Calculated properties

Within DFT (r2SCAN), orthorhombic CaSn2O4 (Imma) is found to have a density of 5.27 g/cm³, an energy above competing phases of 119 meV/atom and a cohesive energy of 4.92 eV/atom.
NiAs-type TiAs (spin-restricted) was studied in r²SCAN+rVV10, where its density equals 5.84 g/cm³, its cohesive energy equals 5.06 eV/atom and its states at Fermi level equals 0.79 per eV per atom.
Within r²SCAN+rVV10, rhombohedral Al3SbO6 (R-3) is found to have a density of 4.44 g/cm³, an energy above competing phases of 29 meV/atom and a cohesive energy of 5.98 eV/atom.
cubic Co3NiSi8 (Pm-3m) was studied in DFT (r2SCAN), where its density equals 5.06 g/cm³, its energy above competing phases equals -10 meV/atom, its cohesive energy equals 5.10 eV/atom and its states at Fermi level equals 0.26 per eV per atom.
Within DFT (r2SCAN), triclinic Cu4HfO4 (P-1) is found to have a density of 7.48 g/cm³, an energy above competing phases of 96 meV/atom and a cohesive energy of 5.21 eV/atom.
Within r²SCAN+rVV10, MoCoPd3P5 (Pbca) is found to have a density of 7.18 g/cm³, an energy above competing phases of 155 meV/atom, a cohesive energy of 4.61 eV/atom and a states at Fermi level of 0.39 per eV per atom.
WReB2 (I41md) was studied in DFT (r2SCAN), where its density equals 15.99 g/cm³, its energy above competing phases equals 171 meV/atom, its cohesive energy equals 7.18 eV/atom and its states at Fermi level equals 0.47 per eV per atom.
GaGeBi2 (Pm) was studied in r²SCAN+rVV10, where its density equals 7.57 g/cm³, its energy above competing phases equals 49 meV/atom, its cohesive energy equals 3.00 eV/atom and its states at Fermi level equals 0.09 per eV per atom.
Within r²SCAN+U+rVV10, orthorhombic WSeF2 (Pccn) is found to have a density of 7.38 g/cm³ and an energy above competing phases of 68 meV/atom.
Within DFT (r2SCAN), tetragonal Fe32AsS31 (P4mm) is found to have a density of 3.79 g/cm³, an energy above competing phases of 10 meV/atom and a cohesive energy of 4.33 eV/atom.
tetragonal LiCaB3As (I4/mmm) was studied in r²SCAN+rVV10, where its density equals 3.14 g/cm³, its energy above competing phases equals 13 meV/atom, its cohesive energy equals 4.99 eV/atom and its states at Fermi level equals 0.07 per eV per atom.
orthorhombic Sc7Ni3P3S5 (Pmm2) was studied in DFT (r2SCAN), where its density equals 3.96 g/cm³, its energy above competing phases equals 30 meV/atom, its cohesive energy equals 5.43 eV/atom and its states at Fermi level equals 0.38 per eV per atom.
Within DFT (r2SCAN), Zr3PtB3 (Cmmm) is found to have a density of 8.79 g/cm³, an energy above competing phases of 67 meV/atom, a cohesive energy of 6.87 eV/atom and a states at Fermi level of 0.30 per eV per atom.
Within DFT (r2SCAN), cubic Li23Mg6V3N16 (I-43m) is found to have a density of 2.39 g/cm³, an energy above competing phases of 94 meV/atom, a cohesive energy of 3.65 eV/atom and a states at Fermi level of 0.20 per eV per atom.
Within DFT (r2SCAN), monoclinic CaRuSb2Te6 (P2/m) is found to have a density of 5.96 g/cm³, an energy above competing phases of 142 meV/atom and a cohesive energy of 3.13 eV/atom.
D019 Co3Pt (P63/mmc) was studied in DFT (r2SCAN), where its density equals 12.87 g/cm³, its energy above competing phases equals -49 meV/atom, its cohesive energy equals 5.08 eV/atom and its states at Fermi level equals 0.49 per eV per atom.
Within DFT (r2SCAN), monoclinic Au2RuO6 (C2/m) is found to have a density of 7.77 g/cm³, a cohesive energy of 3.73 eV/atom and a states at Fermi level of 0.272 per eV per atom.
Within r²SCAN+U+rVV10, monoclinic Ga2TiO4Se (P21/c) is found to have a density of 5.14 g/cm³ and an energy above competing phases of 52 meV/atom.
monoclinic Ga2Ge2O4(CO3)2(O2) (C2) was studied in r²SCAN+rVV10, where its density equals 3.54 g/cm³, its energy above competing phases equals 191 meV/atom and its cohesive energy equals 5.05 eV/atom.
hexagonal SrSc2IrO6 (P63/m) was studied in DFT (r2SCAN), where its density equals 5.91 g/cm³, its energy above competing phases equals 141 meV/atom and its cohesive energy equals 6.14 eV/atom.
Within DFT (r2SCAN), VSi3C4 (P-43m) is found to have a density of 3.52 g/cm³, an energy above competing phases of 327 meV/atom, a cohesive energy of 6.19 eV/atom and a states at Fermi level of 0.36 per eV per atom.
CuIn3Te5 (Cc) was studied in r²SCAN+rVV10, where its density equals 5.85 g/cm³, its energy above competing phases equals -2 meV/atom and its cohesive energy equals 3.12 eV/atom. As measured, CuIn3Te5 (sphalerite, F-43m) has a density of 5.94 g/cm³ (experimental, not X-ray).
monoclinic MnRuCu3As (P21/m) was studied in DFT (r2SCAN), where its density equals 8.51 g/cm³, its energy above competing phases equals 53 meV/atom, its cohesive energy equals 4.15 eV/atom and its states at Fermi level equals 0.33 per eV per atom.
orthorhombic CoRu2S6 (Pnnm) was studied in r²SCAN+rVV10, where its density equals 5.59 g/cm³, its energy above competing phases equals 49 meV/atom, its cohesive energy equals 4.71 eV/atom and its states at Fermi level equals 0.28 per eV per atom.
hexagonal La4NiSb5 (P63/mmc) was studied in r²SCAN+rVV10, where its density equals 6.63 g/cm³, its energy above competing phases equals 215 meV/atom, its cohesive energy equals 4.64 eV/atom and its states at Fermi level equals 0.27 per eV per atom.
Within r²SCAN+rVV10, AuInS2 (Iba2) is found to have a density of 6.78 g/cm³ and a cohesive energy of 3.57 eV/atom.
trigonal ScGa3O3 (P-31m) was studied in DFT (r2SCAN), where its density equals 4.62 g/cm³, its energy above competing phases equals 309 meV/atom, its cohesive energy equals 4.84 eV/atom and its states at Fermi level equals 0.09 per eV per atom.
Within r²SCAN+rVV10, monoclinic Cu2TaO4 (Cc) is found to have a density of 7.46 g/cm³, an energy above competing phases of 79 meV/atom, a cohesive energy of 5.83 eV/atom and a states at Fermi level of 0.17 per eV per atom.
orthorhombic ZnAlPO (Pca21) was studied in r²SCAN+rVV10, where its density equals 3.61 g/cm³, its energy above competing phases equals 127 meV/atom and its cohesive energy equals 4.46 eV/atom.
cubic Mn4C3N (P-43m) was studied in DFT (r2SCAN), where its density equals 5.31 g/cm³, its energy above competing phases equals 403 meV/atom, its cohesive energy equals 4.88 eV/atom and its states at Fermi level equals 0.43 per eV per atom.
Within r²SCAN+rVV10, hexagonal InBS3 (P61) is found to have a density of 3.55 g/cm³, an energy above competing phases of 47 meV/atom and a cohesive energy of 4.21 eV/atom.
Sc2Ta3Ir5 (P21/m) was studied in DFT (r2SCAN), where its density equals 16.26 g/cm³, its energy above competing phases equals 32 meV/atom, its cohesive energy equals 7.56 eV/atom and its states at Fermi level equals 0.41 per eV per atom.